Computed values

Within r2SCAN ΔSCF on r2SCAN+rVV10 geometries, a C atom (bonded to 3 H and C; one of 4 alike) of intact adsorbed (di-sec-butylamino)silane on bare Cu(111) (coverage 1.14 per nm²) (remark: not checked against measurements) is found to have an initial-state part of the C 1s shift (relative to C bonded to 3 H and C in gaseous SiH3(NsBu2), a mean over 4 such atoms, after adding the adsorbate-free surface's work function) of 1.12 eV. Within r2SCAN ΔSCF on r2SCAN+rVV10 geometries, a C atom (bonded to 3 H and N; one of 2 alike) of intact adsorbed 1,3-dimethylimidazol-2-ylidene on bare (0001)-oriented cobalt surface (coverage 1.19 per nm²) (remark: not checked against measurements) is found to have an initial-state part of the C 1s shift (relative to C bonded to 3 H and N in gaseous IMe, after adding the adsorbate-free surface's work function) of 1.79 eV. Within r2SCAN ΔSCF on r2SCAN+rVV10 geometries, a C atom (in C10H28GeO2SbSi2; bonded to 2 H, O and C; one of 2 alike) of the adsorbed product of the step O-Ge(OEt)3* + Sb(SiMe3)3 → O-Ge(OEt)2(Sb(SiMe3)2)* + SiMe3(OEt) (earlier: Ge(OEt)4 binds at O-H and loses OEt as EtOH) on (101) surface of α-cristobalite SiO$_{2}$ with a single-silanol density of 4.9 nm⁻² (coverage 0.61 per nm²) (remark: not checked against measurements; the product may have lower forms) is found to have an initial-state part of the C 1s shift (relative to C bonded to 2 H, O and C in gaseous Ge(OEt)4) of 0.90 eV.